Simulation summary

RPA@PBEsol gives Mn2CoPb in No. 216 (remark: doubtful: it includes the strain energy of another functional's geometry) a formation energy per atom of 0.25 eV atom⁻¹.

DFT-PBEsol gives Hf2FeCoNi2GaAl in Pmm2 a formation energy per atom of -0.53 eV atom⁻¹.

WC gives TlCuO in No. 11 (remark: doubtful: it includes the strain energy of another functional's geometry) a formation energy per atom of -0.39 eV atom⁻¹.

SevenNet-0+D3(BJ) (machine-learned potential) gives Ba2Ag2ZnO2Se2 in No. 139 a formation energy per atom of -1.46 eV atom⁻¹.